Calculated properties

- cubic CdSe(110) with a hexagonal MoS$_2$(0001) overlayer, fit 2: r2SCAN+rVV10 work of separation 0.227 J/m², shortest distance across 3.23 Å, interface dipole -0.0231 eV
- CaZrO$_3$(010) with a BiOCl(001) overlayer: r2SCAN+rVV10 work of separation 0.614 J/m², shortest distance across 2.80 Å, interface dipole -0.453 eV
- Ti$_2$O$_3$(01$\bar{1}$2) with a Pt(110) overlayer, fit 2: r2SCAN+rVV10 work of separation 2.81 J/m², shortest distance across 2.17 Å, contact potential 2.64 eV
- Cs$_2$PbCl$_6$(111) with a CaCrO$_4$(100) overlayer: r2SCAN+rVV10 work of separation 0.377 J/m², shortest distance across 2.92 Å, interface dipole 0.889 eV
- trigonal GeO$_2$(10$\bar{1}$1) with a Mo$_5$Si$_3$(110) overlayer: r2SCAN+rVV10 (remark: this method failed a lab check: work of separation) work of separation 1.91 J/m²
- Ni(100) with a WP$_2$(010) overlayer: r2SCAN+rVV10 work of separation 3.40 J/m², shortest distance across 2.13 Å, contact potential -0.00748 eV
- Fe(110) with a Mg(0001) overlayer, fit 2: r2SCAN+rVV10 work of separation 2.65 J/m², shortest distance across 2.59 Å, contact potential -1.15 eV
- Pd$_4$Se(100) with an Au(111) overlayer: r2SCAN+rVV10 work of separation 2.97 J/m², shortest distance across 2.66 Å, contact potential 0.372 eV
- Fm-3m NbN(100) on Fm-3m Rb2Te(111): r2SCAN+rVV10 (remark: this method failed a lab check: work of separation) work of separation 0.337 J/m²
- hexagonal MoTe$_2$(0001) with a Rb$_2$PtC$_2$(11$\bar{2}$0) overlayer: r2SCAN+rVV10 work of separation 0.407 J/m², shortest distance across 3.57 Å, interface dipole -1.23 eV
- rhombohedral Al$_2$O$_3$(01$\bar{1}$2) with a Ca$_2$V$_2$O$_7$(100) overlayer: r2SCAN+rVV10 work of separation 1.68 J/m², shortest distance across 1.81 Å, interface dipole -0.235 eV
- ZnP$_2$(001) with an YAg(100) overlayer: r2SCAN+rVV10 (remark: this method failed a lab check: work of separation) work of separation 2.17 J/m²
- TiO$_2$(110) [P4$_2$/mnm] with a RbNdO$_2$(10$\bar{1}$4) overlayer: r2SCAN+rVV10 work of separation 1.21 J/m², shortest distance across 1.75 Å, interface dipole -2.92 eV
- La$_2$Zr$_2$O$_7$(110) with an YAlO$_3$(001) overlayer: r2SCAN+rVV10 work of separation 1.20 J/m², shortest distance across 1.94 Å, interface dipole 0.379 eV
- TiSi(210) with a Zr(10$\bar{1}$0) overlayer: r2SCAN+rVV10 work of separation 3.67 J/m², shortest distance across 2.64 Å, contact potential -0.801 eV
- monoclinic ZrO$_2$(11$\bar{1}$) with an Y$_2$GeO$_5$(10$\bar{1}$) overlayer: r2SCAN+rVV10 work of separation 1.55 J/m², shortest distance across 1.95 Å, interface dipole -0.276 eV